Computed values

Compound; Symmetry; System; Functional; Remark; Result
β-Si₃N₄(0001) covered with NH₂ (6.0 nm⁻²) and NH (6.0 nm⁻²); -; "band of the C-N stretch of N bonded to C and Mo (mixed with the Mo-N stretch of N bonded to C and Mo; the higher in wavenumber of 2 such; one mode per cell) at the reacting site after the step N-H* + Mo(NtBu)2(NMe2)2 → N-Mo(NtBu)2(NMe2)* + HNMe2, 1.5 nm² cell"; r2SCAN+rVV10; "such values missed their lab check in r2SCAN+rVV10; the product may have lower forms"; "harmonic wavenumber 1276 cm-1; harmonic wavenumber with D in place of H 1274 cm-1"
Pd₂Si (palladium silicide); P6̄2m, no. 189; vacancy-mediated Hf diffusion, on Pd's site, paired with a vacancy of Pd; RPBE on r2SCAN geometries; "not checked against measurements; the whole cell distorts, so it may depend on the cell's size"; solute-vacancy binding energy (positive if they attract) 0.08 eV
Ti_Si + H near the HfO₂/SiO₂/Si₀.₇₅Ge₀.₂₅(001) interface, Si₀.₇₅Ge₀.₂₅ pseudomorphically strained to Si; -; 3.2 Å into the Si0.75Ge0.25 from interface 1, the upper (001) face of Si0.75Ge0.25 against SiO2; HSE06; "one site in one model; the passivant doesn't stay bonded at the defect; includes a wider rearrangement of the stack; not checked against measurements"; "transition level above valence band of Si0.75Ge0.25 (+1/0) 0.28 eV; transition level above valence band of Si0.75Ge0.25 (+1/-1) 0.34 eV; transition level above valence band of Si0.75Ge0.25 (0/-1) 0.40 eV"
V_O in amorphous In-Ga-O (In:Ga = 2:1 at. ratio); -; 180-atom sample no. 7, Fermi level at the conduction band minimum, against ½O2; HSE06; "a learned potential made the glass; not checked against measurements; corrected for the glass's own relaxation"; formation energy at the most stable site (charge +2) 1.33 eV
isolated Ni adatom on Mo(211); -; -; RPBE; the same calculation in r2SCAN+rVV10 missed its lab check on metal adatoms; adsorption energy from the free atom (negative if bound) -4.385 eV
In-Ga-Zn oxide (amorphous, 2:3:1 metal atomic ratio); -; "O atom (bonded to 2 In and 1 Ga; 2.63 Å from the defect) at an O vacancy with one H 3.4 Å away (charge -1; as H on metal; the missing O was bonded to 2 In, 1 Ga and 1 Zn; the metals nearest to the vacant site are In at 1.5 Å, In at 1.8 Å, In at 2.6 Å, In at 2.8 Å and Ga at 3.4 Å)"; LAK on r2SCAN geometries; "such values missed their lab check; a learned potential made the glass; metals trap two of the electrons, and in HSE06 such forms are almost never as stable as charge +1"; quadrupole coupling C_Q of ¹⁷O 3.87 MHz
Si vacancy near the interface of SiO₂ on the polar faces of 4H-SiC (model 3); -; 0.6 Å into the 4H-SiC from interface 1, the Si face, (0001), of 4H-SiC against SiO2, at a site bonded to 3 C + 1 O; TASK; "one site in one model; includes a wider rearrangement of the stack; the same calculation in HSE06 missed its lab check"; transition level above valence band of 4H-SiC (-2/-3) 2.58 eV
the reaction Ru(EtCp)2* + H* → Ru(EtCp)* + EtCpH* on Ru(10-15) precovered with 11.8 H per nm²; -; 1.69 nm² cell, EtCpH: 1-ethylcyclopentadiene; rev-vdW-DF2; "the barrier may be too low, as DFT didn't follow the whole path; DFT didn't follow the whole path"; "Ru-C distance in the transition state (breaking bond) 2.18 Å; C-H distance in the transition state (forming bond) 1.44 Å; magnitude of the transition state's imaginary frequency (rigid slab) 751 cm-1; net Bader charge on the adsorbate in the transition state -0.37 e; zero-point correction to the forward barrier -0.05 eV"